- van der Waals bilayer of WSSe in AbA BcB registry with the S sides of its two S-W-Se layers facing each other, biaxial strain ε = -4%, site order: bottom to top, uppercase = anion: rev-vdW-DF2 with spin-orbit coupling (remark: not checked against measurements) splitting between the two highest valence bands at K 62 meV, atom-averaged electrostatic potential of the upper layer minus that of the lower layer -57.3 mV